Rh(chd)* + O* → Rh* + cyclo[CH(O)CHCH2CH2CHCH]* on Rh(100), chd: 1,3-cyclohexadiene | rev-vdW-DF2 (remark: this method missed its lab check; the saddle is only one stage's, and another may be higher; a lower path, on which other bonds change too, may exist; the barrier may be too low, as DFT didn't follow the whole path; the barrier may be far too high, as the path may not begin at the reactant's lowest pose; DFT didn't follow the whole path) | activation energy Ea (reference: reactants adsorbed separately): 1.66 eV